DFT results

HSE06 predicts that Hf-site In near the a-HfO$_{2}$/a-InGaZn$_{4}$O$_{7}$ interface (site in the amorphous HfO$_{2}$ film, 2.0 Å off interface 2, CN = 8 (O)) (remark: one site in one model; includes a wider rearrangement of the stack; involves a charge at which the stack's own anions bond to each other; not converged with the cell's size; this method missed its lab check) has an effective correlation energy U_eff at charge state 0 of 0.41 eV.
r2SCAN gives TiO2 (P42/mnm) (rutile-type structure, in shear on (010) along [001], other stresses relaxed) (remark: past the first instability in r2SCAN) a strain energy at 38.5% shear strain of 504.5 meV atom⁻¹.
r2SCAN gives Hf$_{0.5}$Zr$_{0.5}$O$_{2}$ (polar orthorhombic Pca2₁) doped with Er on 6.25% of the cation sublattice and charge-balanced by vacancies on 1.56% of O sites ((001) epitaxial film, biaxial strain of -2%, alloy modelled by one Hf$_{15}$Zr$_{15}$Er$_{2}$O$_{63}$ SQS, spatially uniform switching via a tetragonal structure) (remark: the same calculation in r2SCAN+rVV10 missed its lab check; real films switch at far lower fields) a theoretical intrinsic coercivity from the steepest slope of the polarization-reversal path, forward of 10.7 MV/cm and an E$_{c}$,int from the path's maximum slope, backward direction of 8.0 MV/cm.
DD-r2SCAN predicts that a defect pair of gallium incorporated on the aluminum sublattice and nitrogen incorporated on the oxygen sublattice ($\mathrm{Ga_{Al}}$–$\mathrm{N_{O}}$) in alpha-alumina (lowest-energy configuration for each charge state) (remark: the supercell may bias an open shell's anisotropy; not checked against measurements) has a P$_{min}$ (q = 0), lowest principal value of the elastic dipole tensor P$_{ij}$ (P > 0 for expansion) of 4.6 eV, a P$_{2}$ (q = 0), elastic dipole tensor eigenvalue with P$_{1}$ ≤ P$_{2}$ ≤ P$_{3}$ (positive for expansion) of 10.4 eV and a largest eigenvalue of the defect force-dipole tensor at charge 0 (positive when the defect expands the lattice) of 11.2 eV.